DFT results

monoclinic silver diphosphide (AgP2) [P21/c]
functional: PET-OMAD-S (machine-learned potential)
formation energy: -0.03 eV atom⁻¹
observed: formation enthalpy -11 kcal/mol (298 K)

rhombohedral dicalcium nitride (Ca2N) [R-3m], at 3 GPa
functional: PBEsol
ρλ figure of merit for basal-plane transport: 21.24 10⁻¹⁶ Ω m²
(ρλ)_c: 189.9 10⁻¹⁶ Ω m²

monoclinic MgSnCd2S4 [C2/m], at 12 GPa
functional: SevenNet-l3i5 (machine-learned potential)
volume per atom: 18.3 Å³ per atom

anatase HfO2 [I41/amd]
functional: PBEsol
ΔE vs. fluorite phase: -30.27 meV per atom

monoclinic Ta2TiVGe4 [P2/m]
functional: PET-OMat-S (machine-learned potential)
softest optical mode frequency at q = 0 (negative if unstable): -36.22 cm-1

monoclinic ordered Hf0.5Zr0.5O2 [Pc], +2% uniaxial strain along [010]
functional: PBEsol
computed bandgap: 3.81 eV

triclinic SnSiGeO6 [P1], -1.5% biaxial strain in the (001) plane
functional: PET-OMat-S (machine-learned potential)
volume per atom: 14.9 Å³ per atom

orthorhombic Hf3VN4 [Imm2]
functional: PBE
remark: doubtful: it includes the strain energy of another functional's geometry
formation energy: -1.63 eV atom⁻¹

orthorhombic Cu3Sn [Pmmn], at 6 GPa
functional: LDA
electronic DOS in a window of about ±0.2 eV centered on the Fermi energy: 0.269 states/eV per atom

monoclinic ordered InGa0.5Al0.5O3 [Cm], -3% biaxial strain in the (001) plane
functional: HSE06@PBE
computed Eg (direct): 3.530 eV

monoclinic LuLa4Sc3Si4 [C2/m], +0.5% uniaxial strain along [001]
functional: PBEsol
volume per atom: 24.8 Å³ per atom

Ba2CaWS6 [I4/m], +3% biaxial strain in the (100) plane, other dimensions held
functional: PBEsol
average nearest-neighbor distance: 2.587 angstrom
shortest center-to-vertex distance in the Ba coordination polyhedron: 3.199 angstrom
longest Ba–neighbour distance in the first coordination sphere: 3.553 angstrom